transition-state theory on RPBE//r2SCAN+rVV10 gives the etch step (*O)3Si(CH3) + OH(g) → (*O)3Si(CH2•) + H2O(g) (OH• taking H) on α-cristobalite SiO2(101) surface with 4.9 single silanols/nm² (1.63 nm² cell) (remark: r2SCAN+rVV10 missed its lab check on barriers; a barrierless path may exist; semilocal DFT tends to lower or remove radicals' barriers) a log10 of the reaction rate per free site in s⁻¹ from the gas phase at 1 Torr and 250 °C of 5.0 and a log10 of the reaction rate per free site in s⁻¹ from the gas phase at 1 Torr and 600 °C of 4.0.